## InGaZnO4 (space group R3m) doped with 1.4×10²¹ cm⁻³ Ti on 11.1% of the Zn sites, Ga and Zn ordered into separate layers, periodic impurities in the neutral charge state, lattice vectors from r2SCAN before doping, SOC off
r2SCAN results
remark: not checked against measurements; dopant states pin the Fermi level, so the carrier count is an estimate
mean energy of the minority-spin Ti d level in the conduction band (above the valence band edge): 4.55 eV
bottom of the minority-spin Ti d level in the conduction band (above the valence band edge): 4.39 eV
top of the minority-spin Ti d level in the conduction band (above the valence band edge): 4.78 eV
filling of the minority-spin Ti d level in the conduction band: 0.0 %
share on Ti of the minority-spin Ti d level in the conduction band: 72 %